amorphous InGaZnO4 (cooled at 270 K/ps), O atom (bonded to 3 Ga; 3.17 Å from the defect) at an O vacancy (charge +2; the missing O was bonded to 2 In and 1 Ga; nearest metals Ga at 1.9 Å, In at 2.4 Å, In at 2.6 Å, Ga at 3.5 Å and Ga at 3.5 Å)
functional: HSE06 on r2SCAN geometries
remark: such values missed their lab check; a learned potential made the glass
C_Q (e²qQ/h) of ¹⁷O: 7.13 MHz